Computed values

Calculations on RbLuAsI (R3m) (at 1 GPa) with PBE+D3(BJ) yield a calculated E_g of 1.96 eV.
Calculations on SnGe2SiO8 (C2/m) (+0.5% biaxial strain in the (001) plane) with HSE06@PBE yield a calculated E_g of 3.73 eV.
Calculations on NbW2CN2 (P3m1) with LAK yield a calculated E_g of 0.00 eV.
Calculations on NiCu intermetallic (C2/m) (+2.4% strain applied along the [010] axis) with LDA yield a calculated E_g of 0.00 eV.
Calculations on gallium monophosphide (P-6m2) with HSE06@PBE yield a calculated E_g of 1.33 eV. Experiment gives GaP (phase not stated) a band gap of 2.3 eV (indirect, approximate).
Calculations on zinc blende Si0.5Ge0.5 (F-43m) with HSE03 yield a calculated E_g of 0.97 eV. As measured, Si0.5Ge0.5 (alloy, amorphous) has an optical gap of 1.45 eV (film, hydrogenated a-Si,Ge:H, about 50 at.% Ge, glow discharge, Tauc plot).
Calculations on C6 Si5 Sn1 (P3m1) (-1.5% strain applied along the [11-20] axis) with LDA yield a calculated E_g of 0.51 eV.
Calculations on GaSn4 intermetallic (Ccce) with PW91 yield a calculated E_g of 0.00 eV.